Crystal & Symmetry & Case & Theory & Remark & Change in the relaxed work of separation per C atom (its segregation energy from the crystal to the new surface, negative if it embrittles) [eV] & Relative change in the relaxed work of separation (from the pure crystal's) [%] & Relaxed work of separation (both faces together) [J/m²] \\
\hline
ruthenium (Ru) & #194 & brittle cleavage on a (0001) plane containing an interstitial carbon layer, Γ_C = 3.95 nm⁻² (1 per 4 primitive 2D cells), cell charge q = 0, cleaved between atomic planes spaced by 2.13 Å & r2SCAN+rVV10 on r2SCAN geometries & not checked against measurements & -1.68 & -16.3 & 5.46 \\